{"formula": "CuTiV", "sg": "P4/nmm, no. 129", "case": "(110) surface", "xc": "r2SCAN", "E_vac − E_F [eV]": 4.25}
{"formula": "Al₅Mn₄Ru", "sg": "Pmmm, no. 47", "case": "(015) surface", "xc": "r2SCAN", "E_vac − E_F [eV]": 4.65}
{"formula": "In₂IrLa₅", "sg": "Pbam, no. 55", "case": "(100) surface", "xc": "r²SCAN+rVV10", "E_vac − E_F [eV]": 2.67}
{"formula": "LaY5Cu4", "sg": "P4/mmm", "case": "(105) surface", "xc": "r2SCAN", "E_vac − E_F [eV]": 3.35}
{"formula": "manganese distannide", "sg": "I4/mcm, no. 140", "case": "(211) surface", "xc": "r2SCAN", "E_vac − E_F [eV]": 4.21}
{"formula": "Pd₉Sb₂Zn", "sg": "P4/mmm, no. 123", "case": "(113) surface", "xc": "r2SCAN", "E_vac − E_F [eV]": 4.74}
{"formula": "Cu₆Sn₅", "sg": "C2/c, no. 15", "case": "(132) surface", "xc": "r2SCAN", "E_vac − E_F [eV]": 4.45}
{"formula": "ZrNbSi", "sg": "Pnma", "case": "(110) surface", "xc": "r2SCAN", "E_vac − E_F [eV]": 3.80}
{"formula": "barium monosilicide", "sg": "Cmcm, no. 63", "case": "(010) surface", "xc": "r²SCAN+rVV10", "E_vac − E_F [eV]": 1.73}
{"formula": "β-uranium disilicide", "sg": "P6/mmm, no. 191", "case": "(101̄1) surface", "measured": "USi2 (phase not stated): work function 3 eV (thermionic emission)", "xc": "r2SCAN", "E_vac − E_F [eV]": 4.04}
{"formula": "CaNi2Ge2", "sg": "I4/mmm", "case": "(102) surface, no spin", "xc": "PBEsol", "E_vac − E_F [eV]": 3.69}
{"formula": "AuNaPd₂Si₂", "sg": "Imma, no. 74", "case": "(121) surface", "xc": "r2SCAN", "E_vac − E_F [eV]": 4.23}